Simulation summary

r2SCAN+rVV10 predicts that BiSn2Rb2Sb in P3m1 has a CBM effective mass of 0.11 m0. r²SCAN predicts that HfAl2Sr3O8 in P-3m1 has a CBM effective mass of 0.47 m0. r2SCAN+U predicts that Cr3LiO8 in C2/m has a CBM effective mass of 4.50 m0. r2SCAN+rVV10 predicts that InMg2Rb2Br7 in I4/mmm has a CBM effective mass of 0.49 m0. r2SCAN+rVV10 gives SrSb2Te4 in Cmcm a CBM effective mass of 0.17 m0. r²SCAN gives BaNd2ZnS5 in I4/mcm a CBM effective mass of 0.49 m0. r2SCAN+U+rVV10 gives VMg2Br6 in C2/m a CBM effective mass of 5.00 m0. r2SCAN+U+rVV10 gives CsTmMnBr6 in P312 a CBM effective mass of 4.00 m0. r²SCAN predicts that CeOF2 in P4/mmm has a CBM effective mass of 15.00 m0. r2SCAN+rVV10 predicts that Tl4O3 in P21/m has a CBM effective mass of 0.28 m0. r²SCAN gives In2BiSbO8 in Cmmm a CBM effective mass of 0.18 m0. r2SCAN+rVV10 gives Sn(PF6)F in P1 a CBM effective mass of 1.30 m0. r2SCAN+U+rVV10 gives MnHgRb2Br6 in C2/m a CBM effective mass of 0.37 m0. r2SCAN+rVV10 predicts that CuRb4CsO2Se in P4/mmm has a CBM effective mass of 0.90 m0. r2SCAN+rVV10 predicts that BiAs2S4 in P1 has a CBM effective mass of 0.96 m0. r2SCAN+rVV10 gives Rb5CuSb2 in R-3m a CBM effective mass of 0.22 m0. r²SCAN gives Cu3Er2RbSe5 in Cmcm a CBM effective mass of 0.53 m0. r2SCAN+rVV10 gives Np2ScCs3Se6 in C2/m a CBM effective mass of 0.43 m0. r2SCAN+U+rVV10 gives Co2AgKCl6 in C2/c a CBM effective mass of 31.00 m0. r2SCAN+rVV10 predicts that MoW3Se2S6 in P3m1 has a CBM effective mass of 0.67 m0. r²SCAN gives monoclinic ZnAs2 a CBM effective mass of 0.17 m0. As measured, it has an electron mass of 0.35 m_e (monoclinic). r2SCAN+rVV10 predicts that Cd3CaBr8 in R-3m has a CBM effective mass of 0.32 m0. r2SCAN+rVV10 predicts that C8H6N4 in P-1 has a CBM effective mass of 14.00 m0. r2SCAN+rVV10 predicts that C2H6AuO2PS2 in P-1 has a CBM effective mass of 0.80 m0. r²SCAN gives PdLu2O4 in Cmce a CBM effective mass of 2.20 m0. r2SCAN+rVV10 gives K3Fr2H5 in C2/m a CBM effective mass of 0.49 m0. r2SCAN+rVV10 gives CuGdCaTeSe2 in Cmcm a CBM effective mass of 0.74 m0. r²SCAN predicts that Al2Ba4NaB8O18Br3 in P42nm has a CBM effective mass of 0.57 m0. r2SCAN+rVV10 gives ThTeS in Pnma a CBM effective mass of 0.73 m0. r2SCAN+rVV10 predicts that TlBr2 in I41/a has a CBM effective mass of 0.83 m0. r2SCAN+U predicts that α-MoMnO4 in C2/m has a CBM effective mass of 5.00 m0. r2SCAN+U predicts that WLaSrBaO6 in P-1 has a CBM effective mass of 1.20 m0.